r²SCAN+rVV10 gives a surface Si atom (bonded to 3 Co and Si, and to F of the adsorbate; level with the adsorbate-free surface's top heavy atom) beside reacted MoF6 (split into F4Mo (on Co and Si) and 2 × F (on Si)) on clean CoSi2(111) with the surface stacking sequence Si/Co/Si (coverage 0.91 × 10¹⁴ cm⁻²) (remark: other products may be lower) a shortest Si-Co bond distance of 2.21 angstrom, a max. Si-Co bond distance of 2.30 angstrom, a d(Si–Si) of 2.60 angstrom and a distance from surface Si to the bonded F atom of the adsorbate of 1.71 angstrom.